{"formula": "bare RuAl(110)", "case": "surface Ru atom (bonded to H, 6 Al and 4 Ru, and to C of the adsorbate; 0.1 Å above the adsorbate-free surface's top heavy atom; one of 2 alike) beside intact adsorbed Sn(NMe2)4, coverage 1.00 per nm²", "xc": "PBEsol ΔSCF on r2SCAN+rVV10 geometries", "remark": "its lab check passed, but had no case like this; partly dissociated, with a bond stretched by over 18%; at best metastable, as a reacted form is lower", "core-level Ru 3d5/2 binding-energy shift (relative to the substrate's own line) [eV]": 0.06}